optB88-vdW predicts that BiF5 (space group P63/mmc) has a calculated band gap E_g of 1.4 eV.

GGA-PBE predicts that hafnium niobium aluminum carbide (HfNbAlC) (space group P-3m1) (+3% axial strain along [0001] at fixed cross-section) has a calculated band gap E_g of 0.0 eV.

GGA-PBEsol gives Pb2MgWO6 (space group Fm-3m) (on the lattice of Ba2MgWO6) a calculated band gap E_g of 2.5 eV.

GGA-PBE predicts that the Ru-Cu-Ag compound RuCuAg (space group I4mm) (under biaxial strain of +0.5% in the (110) plane) has a calculated band gap E_g of 0.0 eV.